Calculations on tetragonal NbAcO₄ (I4₁/a) with PBE0 yield a ΔH_f of -3.29 eV per atom.
With r²SCAN, we obtain for YbMnB4 (P6/mmm) a ΔH_f of -0.45 eV per atom.